Calculated properties

1. Ca$_2$ZnPuO$_6$ in #14: r²SCAN+U unsigned on-site spin magnetic moment (Pu, w/ SOC) 0.04 μB
2. AlIrO$_4$ in #109: r²SCAN unsigned on-site spin magnetic moment (Ir, w/ SOC) 0.17 μB